Simulation summary

crystal & symmetry & system & theory & remark & result \\
\hline
Hf₂Mn₃Si & C2/m & - & r²SCAN + SOC & - & orbital moments (spins along [0.47 0 1], Hf) -0.034 μB; orbital moments (spins along b, Hf) -0.035 μB \\
As₂BaHgSr & Cmc2₁ & - & r²SCAN+rVV10 & - & field gradient Vzz (Hg) 13.2 ×10²¹ V/m²; field gradient's asymmetry (Hg) 0.86; quadrupole coupling size (Hg) 124 MHz; highest NQR line (Hg) 69.1 MHz \\
ordered LiTa₀.₂₅Nb₀.₇₅O₃ & R3 & Ta-on-Nb antisite defect, under growth conditions most conducive to the defect, on the 3a site at (0, 0, 0.11) & r²SCAN with HSE06 band edges & further charges may be stable & formation energy with Fermi level at valence band top (charge +4) -3.67 eV; formation energy with Fermi level at valence band top (charge +3) -2.70 eV; formation energy with Fermi level at valence band top (charge +2) -1.81 eV; formation energy with Fermi level at valence band top (charge 0) -0.02 eV \\
CeLa₂NiPt₂Sn₃ & Amm2 & - & DFT-r2SCAN & - & field gradient Vzz (Pt) 38.6 ×10²¹ V/m²; field gradient's asymmetry (Pt) 0.11 \\
Ni₂Pd₄Pt₃ & C2/m & - & r²SCAN + SOC & - & magnetic anisotropy constant 0.97 MJ/m³; magnetic anisotropy energy 0.39 meV per magnetic atom; magnetic anisotropy field 6.5 T; magnetic hardness parameter 2.93; bound on the energy product 28 kJ/m³ \\
Li2C2 & Immm & at 300 K & DFT-r2SCAN & - & four phonon percent of heat carrying phonons scattering 19; tunnelling percent of conductivity 3 \\
FeCl6 & P-1 & - & r²SCAN+U+rVV10 & - & hole mass (at 18° from the normal to the bc plane) 1.6 m_e; hole mass (at 15° from [11−1]) 2.3 m_e; hole mass (at 11° from [1−1−1]) 5.3 m_e \\
Ba₂GeRh & R3m & - & r²SCAN+rVV10 & - & resistivity times mean free path along worst axis 157 ×10⁻¹⁶ Ω m² \\